DFT results

formula  symmetry  system  functional  remark  phonon frequency (below which 50% of the heat is carried) [THz]  phonon mean free path (below which 50% of the heat is carried) [nm]
bixbyite In2O3  Ia-3, No. 206  point defect P_O, 1E20 defects/cm3 of charge +1, P relaxes away from the ideal site, no phonon scattering by carriers, single-mode RTA, 300 K  HSE06 (partly with r2SCAN force constants) + T-matrix and Boltzmann transport  the same calculation in r2SCAN missed its lab check on dopants that give free carriers; the defect's scattering is probably a little low  1.2  160
wurtzite BeO  P6_3mc, No. 186  point defect Zn_Be, 1e20 neutral defects per cm³ at 300 K, in the relaxation time approximation  HSE06 (partly with r2SCAN force constants) + T-matrix and Boltzmann transport  the same calculation in r2SCAN missed its lab check  11  44
sapphire (Al2O3)  -  point defect Be_Al, 1E20 defects/cm3 of charge -1, Be relaxes away from the ideal site, no phonon scattering by carriers, single-mode RTA, 300 K  r2SCAN + T-matrix and Boltzmann transport  this method missed its lab check on dopants that give free carriers; the defect's scattering is probably a little low  4.5  58
BN  F-43m  Cl on N's site, charge +1, 1 unpaired electron, no free-carrier scattering, 1e20 defects/cm³, 300 K, relaxation-time approximation  r2SCAN + T-matrix and Boltzmann transport  this method missed its lab check on dopants that give free carriers; the defect's scattering is probably a little low; leaves out scattering by the defect's spin or reorientation  6.3  510
rutile SnO2  -  point defect Fe_Sn, charge state +1, 3 unpaired electrons, free-carrier scattering neglected, defect concentration 1 × 10²⁰ cm⁻³, T = 300 K, RTA  r2SCAN + T-matrix and Boltzmann transport  this method missed its lab check on dopants that give free carriers; the defect's scattering is probably a little low; leaves out scattering by the defect's spin or reorientation; the change in the bonds probably reaches beyond the atoms calculated  2.6  88
zinc blende BP  -  point defect In_B, 1e20 neutral defects per cm³ at 300 K, in the relaxation time approximation  HSE06 (partly with r2SCAN force constants) + T-matrix and Boltzmann transport  the same calculation in r2SCAN missed its lab check; from a small supercell, whose images affect the defect strongly  5.8  100
diamond cubic Si  Fd-3m, No. 227  point defect Zn_i, q = +1, S = 1/2, n_def = 1 × 10²⁰ cm⁻³, T = 300 K, RTA solution, no scattering by free electrons or holes  r2SCAN + T-matrix and Boltzmann transport  this method missed its lab check on dopants that give free carriers; leaves out scattering by the defect's spin or reorientation  1.5  1300
rock salt MgO  -  vacant O lattice site, charge state +2, free-carrier scattering neglected, defect concentration 1 × 10²⁰ cm⁻³, T = 300 K, RTA  HSE06 (partly with r2SCAN force constants) + T-matrix and Boltzmann transport  the same calculation in r2SCAN missed its lab check on dopants that give free carriers; the defect's scattering is probably a little low; a lower structure may have been missed; this charge state may not be the stable one  5.6  35
zinc blende SiC  -  point defect Be_C, defect charge +4, off-center Be resembling an interstitial next to a vacancy, scattering by free carriers excluded, 1e20 defects per cm³, at 300 K within the RTA  r2SCAN + T-matrix and Boltzmann transport  this method missed its lab check on dopants that give free carriers; the defect's scattering is probably a little low; may not be converged in the phonon mesh  2.1  2900
wurtzite AlN  P6_3mc, No. 186  point defect Fe_i, charge state +1, 3 unpaired electrons, free-carrier scattering neglected, defect concentration 1 × 10²⁰ cm⁻³, T = 300 K, RTA  HSE06 (partly with r2SCAN force constants) + T-matrix and Boltzmann transport  the same calculation in r2SCAN missed its lab check on dopants that give free carriers; the defect's scattering is probably a little low; leaves out scattering by the defect's spin or reorientation  3.1  560
β-Ga2O3  C2/m, No. 12  point defect N_O, threefold-coordinated O site with two tetrahedral Ga neighbors, +1 charge state, N displaced off-site, free-carrier scattering neglected, defect concentration 1×10²⁰ cm⁻³, T = 300 K, RTA  HSE06 (partly with r2SCAN force constants) + T-matrix and Boltzmann transport  the same calculation in r2SCAN missed its lab check on dopants that give free carriers; the defect's scattering is probably a little low  2.1  78
ZnInGaO4  R3m, No. 160  point defect Be_In, relaxation time approximation at 300 K, ordered supercell, defect charge -1, Be displaced from the lattice site after relaxation, defect density 1e20 cm^-3, excluding scattering by free carriers  r2SCAN + T-matrix and Boltzmann transport  this method missed its lab check on dopants that give free carriers; the defect's scattering is probably a little low; the real, disordered material conducts heat much less well  1.4  250
cubic diamond (C)  -  point defect Ag_C, neutral defect with 3 unpaired electrons, concentration 1 × 10²⁰ cm⁻³, T = 300 K, RTA  HSE06 (partly with r2SCAN force constants) + T-matrix and Boltzmann transport  the same calculation in r2SCAN missed its lab check; leaves out scattering by the defect's spin or reorientation; from a small supercell, whose images affect the defect strongly  12  190
diamond-cubic Ge  -  point defect Na_i, charge state +1, free-carrier scattering neglected, defect concentration 1 × 10²⁰ cm⁻³, T = 300 K, RTA  PBEsol (partly with r2SCAN force constants) + T-matrix and Boltzmann transport  the same calculation in r2SCAN missed its lab check on dopants that give free carriers; the host's gap nearly or wholly closes in this functional  1.1  720
rutile GeO2  -  point defect Sn_Ge, 1e20 neutral defects per cm³ at 300 K, in the relaxation time approximation  r2SCAN + T-matrix and Boltzmann transport  this method missed its lab check  3.9  71
zinc blende GeSi  -  point defect Au_Si, modeled as ordered, q = -1 defects at 1E20/cm³, 300 K, single-mode relaxation-time approximation, no phonon scattering by electrons or holes  r2SCAN + T-matrix and Boltzmann transport  this method missed its lab check on dopants that give free carriers; rough, as its electronic state depends on the k-points; the real, disordered material conducts heat much less well; sensitive to a small gap between the defect's levels  2.3  72
zinc blende InAs  F-43m, No. 216  point defect Sc_In, 1e20 neutral defects per cm³ at 300 K, in the relaxation time approximation  PBEsol (partly with r2SCAN force constants) + T-matrix and Boltzmann transport  the same calculation in r2SCAN missed its lab check; the host's gap nearly or wholly closes in this functional  0.86  290
zinc blende AlAs  F-43m, No. 216  point defect In_Al, 1e20 neutral defects per cm³ at 300 K, in the relaxation time approximation  PBEsol (partly with r2SCAN force constants) + T-matrix and Boltzmann transport  the same calculation in r2SCAN missed its lab check  2.3  140
zinc blende InP  F-43m, No. 216  point defect Sb_In, q = +1, S = 1/2, n_def = 1 × 10²⁰ cm⁻³, T = 300 K, RTA solution, no scattering by free electrons or holes  r2SCAN + T-matrix and Boltzmann transport  this method missed its lab check on dopants that give free carriers; the defect's scattering is probably a little low; leaves out scattering by the defect's spin or reorientation  1.7  160
zinc blende GaAs  -  point defect Pt_Ga, charge state -1, free-carrier scattering neglected, defect concentration 1 × 10²⁰ cm⁻³, T = 300 K, RTA  HSE06 (partly with r2SCAN force constants) + T-matrix and Boltzmann transport  the same calculation in r2SCAN missed its lab check on dopants that give free carriers; the defect's scattering is probably a little low; rough, as its electronic state depends on the k-points; the force constants are rough  1.9  69
wurtzite GaN  P6_3mc, No. 186  vacant Ga lattice site, charge state -3, free-carrier scattering neglected, defect concentration 1 × 10²⁰ cm⁻³, T = 300 K, RTA  r2SCAN + T-matrix and Boltzmann transport  this method missed its lab check on dopants that give free carriers; the defect's scattering is probably a little low; a lower structure may have been missed; this charge state may not be the stable one  1.8  890
cubic BAs  F-43m  interstitial Na, charge +1, no free-carrier scattering, 1e20 defects/cm³, 300 K, relaxation-time approximation  PBEsol (partly with r2SCAN force constants) + T-matrix and Boltzmann transport  the same calculation in r2SCAN missed its lab check on dopants that give free carriers  2.9  540
zinc blende GaP  F-43m, No. 216  point defect Si_i, charge state +2, free-carrier scattering neglected, defect concentration 1 × 10²⁰ cm⁻³, T = 300 K, RTA  r2SCAN + T-matrix and Boltzmann transport  this method missed its lab check on dopants that give free carriers; the defect's scattering is probably a little low  1.7  720
wurtzite ZnO  -  point defect Sc_Zn, charge state +1, free-carrier scattering neglected, defect concentration 1 × 10²⁰ cm⁻³, T = 300 K, RTA  PBEsol (partly with r2SCAN force constants) + T-matrix and Boltzmann transport  the same calculation in r2SCAN missed its lab check on dopants that give free carriers; the defect's scattering is probably a little low  2.0  130